Computed values

According to DFT (LDA), PbGeSi₄N₈ (I4̄) has a calculated smallest direct gap of 2.161 eV.

At the PET-OMat-S (machine-learned potential) level, ordered Mg₀.₂Hg₀.₄Zn₀.₄Te (C2) shows an energy per atom referenced to the I4̄m2 atomic arrangement of 0.063 meV/atom.

At the DFT-PBEsol level, the V-W-Mo-Mn compound VWMoMn (P4₂/mmc) shows a cell parameter a of 4.254 Å, a lattice parameter c of 6.026 Å, a crystallographic density D_x of 11.74 g/cc and a mean nearest-neighbour distance of 2.607 Å.

At the rigid-ion Morse (force field) level, the strontium tin oxide Sr₂SnO₄ (P4₂/ncm) (-0.5% uniaxial strain along [001]) (remark: doubtful) shows an E_strained − E_unstrained of 0.189 meV/atom and a uniaxial stress (+ tensile, − compressive) of -0.780 GPa.

According to DFT-r2SCAN, CaAu₂SiSe₄ (I222) has a formation energy of -0.75 eV atom⁻¹.

According to SevenNet-l3i5 (machine-learned potential), the W-Co compound WCo₁₂ (Im3̄) has a formation energy of 0.07 eV atom⁻¹.

At the PET-MAD-S 1.6 (machine-learned potential) level, Ca₂GeS₄ (P2₁/m) (+2.4% uniaxial strain along [001], other dimensions held) shows an E_strained − E_unstrained of 3.442 meV/atom and a uniaxial stress (+ tensile, − compressive) of 1.908 GPa.

At the MACE-MPA-0 (machine-learned potential) level, the hafnium cobalt silicide HfCoSi (Pnma) shows a mean atomic volume of 14.5 Å^3/atom.